Simulation summary

| Compound | Symmetry | Method | Result |
|---|---|---|---|
| Ca2Ni2Ga | Immm | DFT-r2SCAN | bulk modulus 59 GPa |
| Pd2Zr | No. 139 | DFT-r2SCAN | bulk modulus 162 GPa |
| FI2La | No. 194 | r²SCAN+rVV10 | average electron effective mass 1.70 mₑ |
| CoIr9Nb2 | No. 123 | DFT-r2SCAN | ⟨q_Bader⟩(Nb) 1.67 e; ⟨q_Bader⟩(Co) 0.66 e; ⟨q_Bader⟩(Ir) -0.45 e |
| K2PaMoO6 | I4/mmm | DFT-r2SCAN | effective mass of electrons in the (001) plane 1.6 mₑ; conduction-band effective mass along c 0.98 mₑ |
| Cr4CuNiSe8 | No. 216 | DFT-r2SCAN | Se 4p PDOS per atom integrated over occupied states 4.6; normalized first moment of the occupied Se 4p projected density of states about E_F -3.17 eV |
| AgBiCsRb | No. 40 | r²SCAN+rVV10 | E(VB) − E(VB−1) 0.00 eV |
| Fe4Pt2Rh3 | No. 12 | DFT-r2SCAN | enthalpy of formation -0.20 eV per atom |
| MnPd6Zr | No. 123 | DFT-r2SCAN | shear modulus μ 63.7 GPa; E-modulus 170 GPa; Poisson's ratio 0.33; crystallographic density D_x 10.5 g/cm3; bulk modulus −V(∂P/∂V) 169 GPa; universal anisotropic index 1.3 |
| Hf | No. 42 | DFT-r2SCAN | partial DOS of Hf 5d states at E_F per eV and Hf atom 1.05 |
| CaCe2N4Pu | No. 74 | DFT-HSE06 | computed band gap 0.00 eV |
| AlGa4Zn4 | No. 139 | DFT-r2SCAN | Zn 3d PDOS per atom integrated over occupied states 10; normalized first moment of the occupied Zn 3d projected density of states about E_F -7.89 eV; Ga 4s PDOS per atom integrated over occupied states 1.3; normalized first moment of the occupied Ga 4s projected density of states about E_F -5.94 eV; Ga 4p PDOS per atom integrated over occupied states 2.4; normalized first moment of the occupied Ga 4p projected density of states about E_F -4.48 eV |